ceria (CeO2) (Fm-3m), N on O's site by r2SCAN (remark: this charge state isn't settled) -> distance from the N atom to its nearest neighbour, O (charge +5) 1.30 Å, displacement of the N atom from the lattice site (charge +5) 2.50 Å, distance from the N atom to its nearest neighbour, O (charge +4) 1.37 Å, displacement of the N atom from the lattice site (charge +4) 2.46 Å, distance from the N atom to its nearest neighbour, O (charge +2) 1.34 Å, displacement of the N atom from the lattice site (charge +2) 0.55 Å
rock-salt MgO, bismuth replacing magnesium, charge +1, no free-carrier scattering, 1e20 defects/cm³ by HSE06 (partly with r²SCAN force constants) + T-matrix and Boltzmann transport (remark: the same calculation in r2SCAN missed its lab check on dopants that give free carriers; the defect's scattering is probably a little low) -> reduction of the lattice thermal conductivity at 300 K 40 %, added thermal resistivity at 300 K 12 m K/kW